DFT results

revPBE0 run on PS3F (space group Pc), +1.2% biaxial strain in the (100) plane finished: calculated band gap = 4.16 eV
TM run on HfTiNi2Si2 (space group R3m), -1.5% biaxial strain in the (0001) plane finished: electron effective mass = 0.74 m_e